Calculated properties

compound, space group, method, result
AlRb₂H₅, P4/mmm, DFT-LDA, directionally averaged hole effective mass (harmonic mean) 0.769 m0; arithmetic mean of the Voigt and Reuss shear moduli 18.13 GPa; isotropic Young's modulus in the Voigt–Reuss–Hill (VRH) scheme 43.48 GPa; C11 48.41 GPa; C12 1.26 GPa
Al₄Ga₂Sb₃As₃, Pmm2, DFT-LDA, directionally averaged hole effective mass (harmonic mean) 0.147 m0